First-principles data

With RPBE, we obtain for one adsorbed Rh atom at a B-type step (triangular microfacet) of Rh(111) with an alternating Rh–Mn step edge (remark: the same calculation in r2SCAN+rVV10 missed its lab check on barriers; the adatom is metastable, as it's lower once it enters or rearranges the surface; the added element's arrangement is assumed) a terrace hopping barrier, upper terrace of 0.189 eV, an Ea for hopping along the step foot of 0.480 eV, a step-down diffusion barrier via the hopping mechanism, relative to the upper-edge site of 0.786 eV, a ΔEES for the hopping mechanism, ETS(descent) − ETS(terrace) of 0.446 eV, a downhill exchange barrier at the step, from the upper edge of 0.064 eV and an Ehrlich–Schwoebel barrier for exchange (step-descent saddle energy minus terrace saddle energy) of -0.276 eV. With RPBE, we obtain for one adsorbed Ir atom at a B-type step (triangular microfacet) of Ir(111) with an alternating Ir–Ta step edge (remark: the same calculation in r2SCAN+rVV10 missed its lab check on barriers; the added element's arrangement is assumed) a terrace hopping barrier, upper terrace of 0.459 eV, an Ea for hopping along the step foot of 0.996 eV, a step-down diffusion barrier via the hopping mechanism, relative to the upper-edge site of 0.428 eV, a ΔEES for the hopping mechanism, ETS(descent) − ETS(terrace) of -0.674 eV, a downhill exchange barrier at the step, from the upper edge of 0.550 eV and an Ehrlich–Schwoebel barrier for exchange (step-descent saddle energy minus terrace saddle energy) of -0.552 eV. Calculations on an isolated Cu adatom at an Co-alloyed A-type step edge on Cu(111) (Co in alternate edge sites) with RPBE (remark: the same calculation in r2SCAN+rVV10 missed its lab check on barriers; the added element's arrangement is assumed) yield a terrace hopping barrier, upper terrace of 0.070 eV, an Ea for hopping along the step foot of 0.343 eV, a step-down diffusion barrier via the hopping mechanism, relative to the upper-edge site of 0.473 eV, a ΔEES for the hopping mechanism, ETS(descent) − ETS(terrace) of 0.280 eV, a downhill exchange barrier at the step, from the upper edge of 0.358 eV and an Ehrlich–Schwoebel barrier for exchange (step-descent saddle energy minus terrace saddle energy) of 0.165 eV. With RPBE, we obtain for an isolated Ru adatom at the B-type step of Ru(0001), triangular microfacet, with every third step-edge site occupied by Co (remark: the same calculation in r2SCAN+rVV10 missed its lab check on barriers; functionals disagree on its spin; the added element's arrangement is assumed) a terrace hopping barrier, upper terrace of 0.646 eV, an Ea for hopping along the step foot of 0.546 eV, a step-down diffusion barrier via the hopping mechanism, relative to the upper-edge site of 0.593 eV, a ΔEES for the hopping mechanism, ETS(descent) − ETS(terrace) of 0.145 eV, a downhill exchange barrier at the step, from the upper edge of 0.333 eV and an Ehrlich–Schwoebel barrier for exchange (step-descent saddle energy minus terrace saddle energy) of -0.115 eV. With DFT (PBEsol), we obtain for a single Ir adatom at a close-packed step of Mo(110) (remark: the same calculation in r2SCAN+rVV10 missed its lab check on barriers) a terrace hopping barrier, upper terrace of 0.862 eV, an Ea for hopping along the step foot of 0.672 eV, a step-down diffusion barrier via the hopping mechanism, relative to the upper-edge site of 1.241 eV, a ΔEES for the hopping mechanism, ETS(descent) − ETS(terrace) of 0.628 eV, a downhill exchange barrier at the step, from the upper edge of 0.850 eV and an Ehrlich–Schwoebel barrier for exchange (step-descent saddle energy minus terrace saddle energy) of 0.236 eV. With RPBE, we obtain for a single W adatom at a close-packed step on W(110) (remark: the same calculation in r2SCAN+rVV10 missed its lab check on barriers) a terrace hopping barrier, upper terrace of 0.938 eV, an Ea for hopping along the step foot of 0.849 eV, a step-down diffusion barrier via the hopping mechanism, relative to the upper-edge site of 2.089 eV, a ΔEES for the hopping mechanism, ETS(descent) − ETS(terrace) of 1.603 eV, a downhill exchange barrier at the step, from the upper edge of 1.249 eV and an Ehrlich–Schwoebel barrier for exchange (step-descent saddle energy minus terrace saddle energy) of 0.763 eV. With r²SCAN+rVV10, we obtain for a single Al adatom at a B step (with a triangular microfacet), with Sb in every second site of its edge, of Al(111) (remark: this method missed its lab check on barriers; the added element's arrangement is assumed) a terrace hopping barrier, upper terrace of 0.079 eV.